formula, case, method, remark, "E_f (vs. CH4(g), H2(g)) [eV]"
star-C4 adsorbed on Si-terminated tetragonal WSi2(112), star-C4: three bare carbon atoms around a fourth, optB88-vdW//rev-vdW-DF2, the same calculation in rev-vdW-DF2 missed its lab check; the surface itself rearranges, 7.74